Computed values

A Be_{Si} center in 4H-SiC (4H polytype, charge -1, spin 1/2, on the hexagonal site of Si, about Cs symmetry, nucleus: Si with 4 C at 1.86 to 1.90 Å, 1.86 Å from the atom with the most spin) was studied in PBEsol on HSE06 geometries, where its spin density integrated over the atom's Voronoi cell equals 0.007 electrons.
Within PBEsol on HSE06 geometries, a nearest-neighbor N_{i}–Nb_{Hf} pair in monoclinic HfO2 (charge -1, spin 1/2, about C1 symmetry, nucleus: Hf with 7 O at 2.02 to 2.28 Å, 3.28 Å from the atom with the most spin) (remark: this charge is never the stable one) is found to have a spin density integrated over the atom's Voronoi cell of 0.001 electrons.